Computed values

TaCoCu4 [F-43m]; MACE-MPA-0 (machine-learned potential); bulk modulus B 194 GPa